Formula, Space group, Method, Result
Pt6 Sc1 Sn1, #123, r²SCAN, interband ε2 (0.5 eV) 21; interband ε2 (0.75 eV) 22; interband ε2 (1 eV) 21; interband ε2 (1.25 eV) 30; interband ε2 (1.5 eV) 40; interband ε2 (2 eV) 27
Ga3 Ru4 V1, #139, r²SCAN, interband ε2 (3 eV) 25; interband ε2 (5 eV) 9.1
Co3 Mg1 Ti2, #123, r²SCAN, interband ε2 (0.5 eV) 35; interband ε2 (0.75 eV) 18; interband ε2 (1 eV) 14; interband ε2 (1.25 eV) 13; interband ε2 (1.5 eV) 14; interband ε2 (2 eV) 23
Au3 Ge4 Sr2 Zn1, #115, r²SCAN, interband ε2 (0.5 eV) 86; interband ε2 (0.75 eV) 36; interband ε2 (1 eV) 24; interband ε2 (1.25 eV) 20; interband ε2 (1.5 eV) 16; interband ε2 (2 eV) 11
Gd1 Pd1, #63, r²SCAN, interband ε2 (3 eV) 9.6; interband ε2 (5 eV) 7.1
Ga1 Ir1 Ru1 Zr1, #216, r²SCAN, interband ε2 (3 eV) 16; interband ε2 (5 eV) 17
Ag1 F12 Hg6, #148, r²SCAN, interband ε2 (0.5 eV) 4.7; interband ε2 (0.75 eV) 1.5; interband ε2 (1 eV) 0.79; interband ε2 (1.25 eV) 0.60; interband ε2 (1.5 eV) 0.46; interband ε2 (2 eV) 0.33
γ′-Fe₃NiN, -, r²SCAN, interband ε2 (0.5 eV) 53; interband ε2 (0.75 eV) 33; interband ε2 (1 eV) 27; interband ε2 (1.25 eV) 20; interband ε2 (1.5 eV) 20; interband ε2 (2 eV) 15
La2 Mg4 Ni1 Rh1, #38, r²SCAN, interband ε2 (3 eV) 11; interband ε2 (5 eV) 4.4
Ga1 Nb2 Rh9, #123, r²SCAN, interband ε2 (0.5 eV) 68; interband ε2 (0.75 eV) 51; interband ε2 (1 eV) 54; interband ε2 (1.25 eV) 50; interband ε2 (1.5 eV) 44; interband ε2 (2 eV) 39
AmZn5, P6/mmm, r²SCAN, interband ε2 (0.5 eV) 63; interband ε2 (0.75 eV) 66; interband ε2 (1 eV) 46; interband ε2 (1.25 eV) 28; interband ε2 (1.5 eV) 21; interband ε2 (2 eV) 22
In1 La5 Ru1, #123, r²SCAN, interband ε2 (3 eV) 14; interband ε2 (5 eV) 5.5